crystal  case  functional  remark  (0/-1) charge transition level above the VBM of monolayer WS2 [eV]
•O=Hf2 center near the interface of a-HfO2 with single-layer WS2  depth in a-HfO2 = 1.2 Å, relative to interface 2  TASK  one site in one model; one charge is only metastable; the same calculation in HSE06 missed its lab check  -0.34